DFT results

Zn0.375Mg0.625GeO3 (R-3), random alloy | r²SCAN | volume 10 Å³/atom
BaYAgSe3 (Cmcm), vacancy on the Ba sublattice, in the growth regime where the defect forms most readily | r²SCAN+rVV10 with HSE06 band edges (remark: further charges may be stable) | E_form at the VBM (q = -1) 2.00 eV | E_form at the VBM (q = -2) 2.19 eV
wolframite-type ScTaO4 (P2/c), Sc antisite on the Ta site, in the growth regime where the defect forms most readily | r²SCAN with HSE06 band edges (remark: further charges may be stable) | E_form at the VBM (q = +3) 1.29 eV | E_form at the VBM (q = +2) 1.84 eV | E_form at the VBM (q = 0) 3.86 eV | E_form at the VBM (q = -1) 4.62 eV | E_form at the VBM (q = -2) 6.14 eV
BaP10 (Cmc2_1), Ge at the P position, 4a position (0, 0.41, 0.22), optimal growth conditions for forming this defect | r²SCAN with HSE06 band edges | E_form at the VBM (q = +1) 0.36 eV | E_form at the VBM (q = 0) 0.96 eV | E_form at the VBM (q = -1) 1.79 eV